DFT results

When ZnCd4S2Te3 [R3m] is calculated with r2SCAN+D3(BJ), the calculated smallest direct gap is 0.519 eV.

When Al1 H6 Ni1 [R-3, rhombohedral] is calculated with HSE (remark: without LO-TO splitting), the ω_max(Γ) is 2018 cm-1.